Computed values

DFT-PBEsol gives the Al3Rh2 (0001) surface (#164) (10.2 Å film) a vacuum work function of 4.50 eV.

DFT (r2SCAN) predicts that a (0001) film of ScZr3In3 (about 12 Å thick (on the ordered crystal's own axes), with Ga for the outermost In) has a vacuum work function of 3.82 eV.

DFT (r2SCAN) predicts that the V2TaGe6 (001) surface (#21) (6.6 Å film) has a vacuum work function of 4.41 eV.

DFT (r2SCAN) gives the (010) surface of TiTaO4 (P2/c) (16.9 Å film) a vacuum work function of 4.12 eV.

optB88-vdW predicts that the PdLaMg2 (001) surface (#63) (12.4 Å film) has a vacuum work function of 3.32 eV.

HSE12s predicts that the (0001) surface of V4Mo (R-3m) (8.7 Å film) has a vacuum work function of 3.81 eV.

DFT-PBEsol predicts that the Ni4Co3V (100) surface (#139) (8.6 Å film) (remark: doubtful) has a vacuum work function of 4.81 eV.

HSEsol predicts that a (001) thin film of ScYSb2 (about 8 Å thick ({110} on the underlying cubic axes)) (remark: doubtful: this k-mesh is coarse for a metal) has a vacuum work function of 4.00 eV.

r2SCAN+rVV10 predicts that the (100) surface of LaCo2Ga5 (Immm) (6.0 Å film) has a vacuum work function of 4.26 eV.

hybrid DFT (HSE06) gives the Pt2RhRu5 (11-20) surface (#156) (5.4 Å film) a vacuum work function of 4.76 eV.

DFT-PBEsol predicts that the (100) surface of Au3Ag5 (I-4m2) (6.1 Å film) has a vacuum work function of 4.64 eV.

r2SCAN+D3(BJ)-ATM gives the (110) surface of Hf2Zr2N3 (C2/m) (9.2 Å film) a vacuum work function of 3.43 eV.

DFT-PBEsol gives the Tl3Ca (111) surface (#221) (5.5 Å film) (remark: doubtful) a vacuum work function of 3.69 eV.

DFT (r2SCAN) predicts that a (11-20) thin film of HfN (about 8 Å thick, with Ti for the outermost Hf) has a vacuum work function of 3.35 eV.

DFT (r2SCAN) predicts that the NiCu2O3 (010) surface (#59) (18.7 Å film) (remark: not the ground state; doubtful) has a vacuum work function of 4.78 eV.

PBEsol+D3 predicts that the ordered CaCu2Si0.5Ge0.5 (10-10) surface (#164) (7.1 Å film) has a vacuum work function of 3.48 eV.

HISS predicts that the (001) surface of VPd (P4/nmm) (5.9 Å film) has a vacuum work function of 4.71 eV.

r2SCAN+rVV10 predicts that the AuV2S4 (100) surface (#44) (6.3 Å film) has a vacuum work function of 4.98 eV.

DFT (r2SCAN) gives the Pd2W (100) surface (#71) (6.9 Å film) a vacuum work function of 4.70 eV.

DFT-PBEsol predicts that the (10-10) surface of Mg3NiIn3Ge2 (P-62m) (18.8 Å film) has a vacuum work function of 4.00 eV.

hybrid DFT (HSE06) predicts that a (010) thin film of AgCaGe2 (about 8 Å thick (on the ordered crystal's own axes)) has a vacuum work function of 4.11 eV.

r2SCAN+D3(BJ) gives the CN (010) surface (#58) (10.6 Å film) (remark: doubtful) a vacuum work function of 4.34 eV.

DFT (r2SCAN) gives the D022 Pd3V (100) surface (#139) (7.6 Å film) (remark: not the ground state; doubtful) a vacuum work function of 4.75 eV.

hybrid DFT (HSE06) predicts that the orthorhombic NbCaO3 (001) surface (10.9 Å film) has a vacuum work function of 2.81 eV.

DFT (LDA) gives the Ag3Au2Pd2 (110) surface (#12) (3.7 Å film) a vacuum work function of 5.10 eV.

DFT (r2SCAN) predicts that the Ni3Co (100) surface (#44) (7.3 Å film) has a vacuum work function of 4.22 eV.

DFT-PBEsol gives a (100) thin film of InPtRhHf (about 8 Å thick) a vacuum work function of 4.35 eV.

HISS gives the (10-10) surface of Bi2SbTe (R-3m) (8.0 Å film) a vacuum work function of 4.50 eV.

DFT (r2SCAN) predicts that the (010) surface of ZrRhAs (Pnma) (7.8 Å film) has a vacuum work function of 4.22 eV.

DFT-PBEsol gives the Al6Fe5 (001) surface (#71) (17.7 Å film) a vacuum work function of 4.63 eV.

DFT-PBEsol predicts that a (101) thin film of Zr6C2N (about 10 Å thick ({301} on the underlying tetragonal axes), with B for the outermost C) has a vacuum work function of 3.51 eV.

rev-vdW-DF2 predicts that the WAs2 (010) surface (#36) (11.7 Å film) has a vacuum work function of 4.99 eV.